First-principles data

| Compound | Symmetry | System | Method | Remark | Result |
|---|---|---|---|---|---|
| cubic perovskite TiSrO3 | - | point defect Ba_Ti | HSE06 | the host's gap is unsure | (0/2−) charge transition level above the VBM 1.49 eV; (0/2−) charge transition level below the CBM 1.84 eV |
| amorphous SiO2 of ordinary density, built by bond switching | - | reaction Si-O + HCl → Si-Cl + H-O of one molecule with one Si-O bond, lowest found in a search over such bonds | r2SCAN+rVV10 | barely checked against measurements; the glass is a bond-switching model; probably about 0.2 eV too low, to judge by coupled cluster on molecules; the attacked bond doesn't fully break | transition state energy E_TS (referenced to the free gas and pristine glass) 0.47 eV |
| initially bare bixbyite Y2O3(111) surface at an adsorbed HCl coverage of 9.3 nm⁻² | - | 1.94 nm² supercell | RPBE//r2SCAN+rVV10 | a rebuilt layer, which a real surface needn't reach | modification-induced vacuum level shift, measured against the potential deep inside the slab 1.53 eV |
| H3O⁺-promoted hydrolysis of the Si–O bond in the Hf silicate model cluster SiF3-OHf(OH)3 in water | - | explicit solvation by 3 further H2O, 1 mol dm⁻³ etchant, by an associative mechanism | ωB97M-V/C-PCM//B3LYP-D4 | this method missed its lab check; includes the metal's uptake of water; the metal may hold too few waters; forms with a further bridge, which can be much lower, were left out | ΔG_RC relative to isolated reactants (T = 25 °C) -72.0 kJ mol⁻¹; free energy of TS1 (Si–O formation with H transfer) relative to the isolated reactants at 25 °C -44.2 kJ mol⁻¹; ΔG of the first intermediate (adduct) vs. separated reactants at 25 °C -53.1 kJ mol⁻¹; ΔG(separated reactants → TS2) at 25 °C with 2 H transfers in TS2 -12.4 kJ mol⁻¹; Gibbs free energy change from the separated reactants to the second intermediate, an adduct, at 25 °C -45.3 kJ mol⁻¹; ΔG(TS3, Si–O cleavage) vs. separated reactants at 25 °C -37.4 kJ mol⁻¹ |
| molybdenite (MoS2) | P63/mmc | point defect P_S | DD-RSH-CAM | may be too deep; this method missed its lab check | (0/−) charge transition level above the VBM 0.15 eV |
| aqueous cleavage of the Si-O bond of Si(CH3)2-O in the ring Si(CH3)2O(SiH2O)3 (a cluster model of a low-k organosilicate) by OH⁻ | - | explicit solvation by 3 further H2O, 1 mol dm⁻³ etchant, by an associative mechanism | r2SCAN-D4/SMD//B3LYP-D4 | this method missed its lab check | free energy of activation ΔG_act (25 °C, max. rise from reactants or any prior minimum) 65.5 kJ mol⁻¹; base-10 logarithm of the per-bond Eyring rate in s⁻¹ at 25 °C and an etchant concentration of 1 mol L⁻¹ 1.3 |
| In-Zn-O in the amorphous phase (In:Zn at. ratio 2:1) | - | In atom (bonded to 5 O; 3.84 Å from the defect) at an O vacancy (charge +2; the missing O was bonded to 3 In; nearest metals In at 2.3 Å, In at 2.7 Å, In at 2.8 Å, Zn at 2.9 Å and Zn at 3.0 Å) | r2SCAN | not checked against measurements; a learned potential made the glass; includes a lasting rearrangement of the glass; without the cell's charged background, about 0.2 eV higher per unit of positive charge; with the core hole its sign may differ | In 1s BE shift (initial state only) vs. mean In BE of the defect-free film 0.24 eV; initial-state In 1s core-level binding energy shift relative to the same atom in the defect-free structure 0.27 eV |
| the reaction (Cp)* → cyclo[CCHCHCHCH]* + H* on Si-terminated MnP-type RhSi(011) (axes b < a < c) precovered with 12.6 Si per nm² | - | 1.58 nm² cell | rev-vdW-DF2 | this method missed its lab check on clean surfaces' barriers; the barrier may be too high, as the path starts above the reactants' lowest state; the surface itself rearranges; the search may have missed a lower arrangement of the layer; the clean surface was searched harder than the layer | difference in gas-referenced transition-state energy between the covered and clean surfaces (covered − clean) 0.15 eV |
| cubic BN | F-43m | Mg_B–Mg_B center, charge 0, spin 1, about C2v symmetry, nucleus: Mg with 4 N at 1.81 to 1.86 Å, part of the defect, 1.86 Å from the atom with the most spin, mean of 2 alike | HSE06 | probably depends on the cell's size; the isotropic part lacks core polarization | smallest-magnitude principal value of the ²⁵Mg hyperfine tensor 3.96 MHz; principal value of A(²⁵Mg) with the second-largest magnitude 5.65 MHz; principal value of A(²⁵Mg) with the greatest magnitude 6.44 MHz |
| monoclinic HfO2 | P21/c | La on Hf's site next to Ta on Hf's site, charge -1, spin 1/2, about C1 symmetry, nucleus: Hf with 7 O at 2.06 to 2.26 Å, 3.41 Å from the atom with the most spin | HSE06 | hardly checked against measurements for such a metal; the isotropic part lacks core polarization | isotropic hyperfine coupling constant of ¹⁷⁷Hf 8.02 MHz; axial part (A∥ − A_iso)/2 of the ¹⁷⁷Hf hyperfine tensor 0.29 MHz |
| the reaction O2* → 2 O* on Rh(211) precovered with 1.7 (Cp) per nm² | - | 1.78 nm² cell | r2SCAN+rVV10//rev-vdW-DF2 | the same calculation in rev-vdW-DF2 missed its lab check on clean surfaces' barriers; the search may have missed a lower arrangement of the layer; the slab's lower magnetic state isn't used; the clean surface's value is doubtful; the clean surface's cell may differ in width | difference in gas-referenced transition-state energy between the covered and clean surfaces (covered − clean) -0.22 eV |
| α-Al2O3 | R-3c | Ga_Al–Ca_Al center, charge -1, atom: Ga with 6 O at 1.88 to 2.12 Å, part of the defect | r2SCAN ΔSCF | such values missed their lab check, which had only other elements | Ga 2p BE shift referenced to the gallium-on-aluminum defect with charge 0 -0.46 eV; initial-state Ga 2p binding-energy shift with respect to the Ga_Al defect with charge 0 -0.45 eV; core-hole screening contribution to the Ga 2p binding-energy shift with respect to substitutional Ga_Al with charge 0 -0.01 eV |
| polar orthorhombic (Pca21) ZrO2 with Ce on 12.5% of the cation sites | - | (111) film at +2% biaxial strain, one quasi-random Zr28Ce4O64 cell, uniform polarization reversal through the tetragonal structure | PBEsol | not checked against measurements | energy of the polarization-reversed state with respect to the starting state, for a fixed dopant arrangement -2.1 meV per formula unit; spontaneous polarization P_s (half the switched charge along c) 42.3 μC cm⁻² |
| amorphous phase of In-Ga-Zn-O with 3:2:1 cation stoichiometry | - | O atom (bonded to 3 In and 1 Ga; 3.88 Å from the defect) at interstitial H (charge +1; as a hydroxyl; nearest metals Zn at 2.3 Å, In at 2.4 Å, In at 2.6 Å, In at 2.7 Å and In at 3.5 Å) | r2SCAN | not checked against measurements; a learned potential made the glass; without the cell's charged background, about 0.2 eV higher per unit of positive charge; with the core hole its sign may differ | O 1s BE shift (initial state only) vs. mean O BE of the defect-free film 0.08 eV; initial-state O 1s core-level binding energy shift relative to the same atom in the defect-free structure 0.03 eV |
| a rearranged form of bare β-Si3N4(0001), after adsorbing 5.3 H per nm² | - | 1.50 nm² cell | r2SCAN+rVV10 | a rebuilt layer, which a real surface needn't reach | E_HOMO of the slab's top half (vs. vacuum level) -5.51 eV; conduction band minimum of the slab's upper half relative to vacuum -1.44 eV |
| NH on Ir(100) | - | supercell area of 1.19 nm² | rev-vdW-DF2 | - | work function for an areal density of 0.8 adsorbates per nm² 5.50 eV; mean net charge per adsorbate from Bader analysis, coverage 0.8 per nm² -0.57 e; work function for an areal density of 3.4 adsorbates per nm² 4.56 eV; mean net charge per adsorbate from Bader analysis, coverage 3.4 per nm² -0.59 e; work function for an areal density of 5.0 adsorbates per nm² 3.94 eV; mean net charge per adsorbate from Bader analysis, coverage 5.0 per nm² -0.59 e |
| monoclinic ZrO2 | - | point defect Fe_Zr, -2 charge state, S = 2, near-C1 symmetry | DD-PBE0 on HSE06 geometries | - | sum of Fe atomic spin populations 3.73 electrons; sum of O atomic spin populations 0.25 electrons; sum of Zr atomic spin populations 0.03 electrons |
| reaction Ru(Cp)* → Ru* + (Cp)* on Al-terminated RuAl(100) precovered with 7.4 Al per nm² | - | supercell area of 1.07 nm² | rev-vdW-DF2 | DFT didn't follow the whole path | length of the breaking Ru-C bond in the transition state 3.10 Å; magnitude of the imaginary frequency at the transition state in the rigid-slab approximation 49 cm-1; Bader charge on the adsorbate in the transition state (net) -3.40 e; zero-point energy correction to the forward activation energy -0.07 eV |
| Cu substituting for Si at the B20 CoSi(001)/Ti-terminated TiN(111) coincidence interface | - | substituting for Si 1.6 Å from the interface plane, one solute atom per 1.15 nm², matched at 6:15 surface cells, rotated by 0°, TiN strained by 1.5% and -2.4% | r2SCAN | not checked against measurements; an idealized interface, with no sites tried inside the TiN; r2SCAN probably overstates its magnetism; the host has moments that may be an artifact; the interface was relaxed in a higher electronic state | solute segregation energy, referenced to a substitutional site in bulk CoSi (negative values favour segregation) -0.56 eV |
| interstitial hydrogen in amorphous indium gallium magnesium oxide (In:Ga:Mg = 1:1:1) | - | - | DD-PBE0 | a learned potential made the glass; not checked against measurements | standard deviation of ε(+1/-1) across sites (hydride only for q = -1) 0.17 eV |
| single Co adatom on the Mo_0.75Pb_0.25 top layer of Mo(110) | - | - | transition-state theory on r2SCAN+rVV10 | not checked against measurements; the adatom is metastable, as it's lower once it enters or rearranges the surface; the added element's arrangement is assumed | jump rate per path along the easiest diffusion direction at 25 °C 0.00018 s⁻¹; jump rate per path along the easiest diffusion direction at 100 °C 0.34 s⁻¹; jump rate per path along the easiest diffusion direction at 250 °C 1900 s⁻¹; jump rate per path along the easiest diffusion direction at 400 °C 220000 s⁻¹ |
| Ge,Ti-codoped polar orthorhombic Hf0.5Zr0.5O2 (Pca2₁) with 3.12% Ge and 3.12% Ti on the cation sites | - | no applied stress, one quasirandom Hf15Zr15GeTiO64 supercell, single-domain homogeneous reversal, Pbcm-mediated, O crossing from one side of the cation planes to the other | LDA | the same calculation in r2SCAN+rVV10 missed its lab check; real films switch at far lower fields | intrinsic coercive field for forward switching, from the steepest slope of the energy path 16.2 MV/cm; intrinsic coercive field from the maximum slope of the switching path, backward 15.9 MV/cm |
| gas-phase dissociative ionization e⁻ + FeCp(SiH3)(CO) → Fe(SiH3)(CO)⁺ (rearranged) + Cp + 2 e⁻ | - | - | B2GP-PLYP-D3(BJ)//ωB97X-D3(BJ) | not checked against measurements; spin-contaminated; a ground state's spin is unsure | thermochemical threshold at 0 K 11.13 eV |
| amorphous In-Zn oxide (In:Zn = 1:2) | - | O atom (bonded to 2 In and 2 Zn; 3.24 Å from the defect) at an O vacancy holding one H (charge +1; as H on metal; the missing O was bonded to 4 Zn; nearest metals Zn at 1.9 Å, Zn at 1.9 Å, Zn at 2.0 Å, Zn at 2.5 Å and Zn at 3.5 Å) | r2SCAN | not checked against measurements; a learned potential made the glass; without the cell's charged background, about 0.2 eV higher per unit of positive charge; with the core hole its sign may differ | O 1s BE shift (initial state only) vs. mean O BE of the defect-free film 0.24 eV; initial-state O 1s core-level binding energy shift relative to the same atom in the defect-free structure 0.06 eV |
| tetragonal BaTiO3 | P4mm | Ir on Ti's site | DD-RSH-CAM | the perfect host is probably unstable at 0 K; a charge may not be stable | ZPL (e⁻ capture at q = 0) 2.22 eV; reorganisation energy λ for electron capture by a centre of charge 0 0.96 eV; mean phonon energy ħω for electron capture at q = 0 81 meV; lower bound on the electron–phonon coupling strength (Huang–Rhys S) for electron capture at defect charge 0 11.8; classical barrier for nonradiative electron capture in the 0 charge state 0.41 eV; photoluminescence peak energy for radiative recombination of a conduction-band electron with the defect in charge state 0 1.26 eV |
| gaseous Mo(Me-amd) | - | name: (N,N'-dimethylacetamidinato)molybdenum | binary-encounter-Bethe (BEB) theory on G0W0 levels//ωB97X-D3(BJ) | not checked against measurements | Maxwellian-averaged ionization rate coefficient at an electron temperature of 2 eV 2.7e-15 m³/s; Maxwellian-averaged ionization rate coefficient at an electron temperature of 3 eV 1.2e-14 m³/s; Maxwellian-averaged ionization rate coefficient at an electron temperature of 5 eV 5.2e-14 m³/s; Maxwellian-averaged ionization rate coefficient at an electron temperature of 10 eV 2e-13 m³/s |
| wurtzite GaN co-doped with Be (8.33% of cation sites) and Ti (8.33% of cation sites) | - | zero stress, single Ga40Be4Ti4N48 SQS, lowest-energy unconstrained switching path found, 48 f.u. reversed | HSE06 on r2SCAN+rVV10 geometries | not checked against measurements | ferroelectric switching barrier 92.1 meV per formula unit |
| wet-chemical oxidation of the In-P bond in InP (In(OH)2(H2O)-PH2 cluster) by aqueous H2O2 containing H3O⁺ | - | 3 additional explicit water molecules, 1 M preassociated etchant, stepwise oxidation | ωB97M-V/SMD//B3LYP-D4 | this method missed its lab check; probably too high, as this functional overestimates saddles with a long O-O bond; the metal has fewer neighbors than in many solids, so may react far more easily than its film; the metal may hold too few waters; ωB97M-V's barriers on metals are below measured ones | gas-phase electronic contribution to the activation free energy at 25 °C 101.5 kJ mol⁻¹; solvation part of ΔG_act (continuum model, T = 25 °C) 23.1 kJ mol⁻¹; zero-point vibrational energy (ZPVE) contribution to the Gibbs energy of activation at 25 °C -11.9 kJ mol⁻¹; finite-temperature enthalpy correction to the Gibbs free energy barrier (without ZPVE) at 25 °C 2.7 kJ mol⁻¹; −TΔS‡ at 25 °C -5.7 kJ mol⁻¹ |
| Sb_3 on ML 1T-PtSe2 | - | unreacted with the surface | PBEsol | the same calculation in r2SCAN+rVV10 missed its lab check | flat-lying to heaped or upright conversion energy 0.79 eV |
| amorphous In-Ga-Zn oxide (In:Ga:Zn = 3:1:2) | - | Zn atom (with a share of the trapped electrons; neighbours O at 1.92, 2.08 and 2.21 Å; nearest metal Ga at 2.47 Å; 2.64 Å from the defect) at interstitial H (charge -1; as a hydroxyl; nearest metals Ga at 2.3 Å, Zn at 2.6 Å, In at 2.7 Å, Ga at 2.8 Å and In at 2.8 Å) | r2SCAN ΔSCF | not checked against measurements; a learned potential made the glass; it may ionize in a larger cell; metals trap two of the electrons, and in HSE06 such forms are almost never as stable as charge +1; without the cell's charged background, about 0.2 eV higher per unit of positive charge | ΔBE(Zn 2p) relative to the Zn mean in the defect-free film -0.17 eV |
| a 5-atom Fe cluster on TiN(111), with a full layer of NH in the places of the next N | - | unreacted with the surface | RPBE | the same calculation in r2SCAN+rVV10 missed its lab check; rests on an intact structure that is metastable against reacting with the surface; its magnetic state differs between methods; an idealized termination; the flat form isn't level | flat-lying to heaped or upright conversion energy -2.74 eV |
| an N dangling bond (backed by two Si) with added F near the interface of Si3N4 on the polar faces of Al0.25Ga0.75N | - | 3.3 Å into the amorphous Si3N4 from interface 1, the metal face, (0001), of Al0.25Ga0.75N against Si3N4 | HSE06 | one site in one model; the defect moves or rebonds away from this site; the site was built around H, so may be tight; a lower structure may be missing; the passivant doesn't stay bonded at the defect; not checked against measurements | final-minus-initial energy of the passivation reaction, exchanging atoms with molecular F2, at E_F = E_v + E_g/2 of Al0.25Ga0.75N -1.10 eV; reaction energy of passivation by HF with 1/2 H2 released (negative if exothermic), E_F at mid-gap of Al0.25Ga0.75N 1.80 eV |